DFT results

| Formula | Symmetry | System | Theory | Result |
|---|---|---|---|---|
| tetragonal AgTaO₃ | - | (100) surface plane, thickness t = 11.0 Å | DFT-HSE06 | γ_surf 0.86 J m-2 |
| In₃AlAs₃Sb | Pmm2 | point defect Va_In⁰ (next to 3 As and 1 Sb), simulation box of 32 atoms | DFT-r2SCAN | average outward displacement of the defect's nearest neighbors -0.358 Å; greatest distance moved by any host atom 0.581 Å |